| Formula | System | Functional | Remark | Uncorrected N incorporation energy at the stoichiometric interface, referenced to N₂ at 0 K [eV per N added] |
|---|---|---|---|---|
| wurtzite Al₀.₆₇Sc₀.₃₃N(0001) sandwiched between short-circuited Ru(0001) electrodes | 8 cation planes thick, ordered alloy with zigzag chains of the rarer cation, hcp Ru strained to fit the film, abrupt single-domain model, with 1/3 N added for each outermost cation at its top interface, polarized away from the top interface | PBEsol with a finer k-mesh on r2SCAN+rVV10 geometries | not checked against measurements; includes any change in the interface's reconstruction | 0.77 |
| ferroelectric o-phase (Pca21) Hf₀.₅Zr₀.₅O₂ (001) layer between two grounded O-terminated RuO₂ (100) contacts | 8 cation planes thick, ordered alloy, rutile RuO2 strained to fit the film, abrupt single-domain model, polarization counted from cubic fluorite, with 1/2 N added for each outermost cation at its top interface, polarized toward the top interface | LDA on r2SCAN+rVV10 geometries | not checked against measurements; an energy is sensitive to spin; the reference film became distorted at an interface; includes any change in the interface's reconstruction | 0.92 |
| zero-bias MIM junction of FE ZrO₂(001) (Pca2_1) with W(110) on both sides | 8 cation planes thick, bcc W strained to fit the film, abrupt single-domain model, polarization counted from cubic fluorite, with 1/2 N added for each outermost cation at its top interface, polarized away from the top interface | RPBE on r2SCAN+rVV10 geometries | not checked against measurements; includes any change in the interface's reconstruction | -1.58 |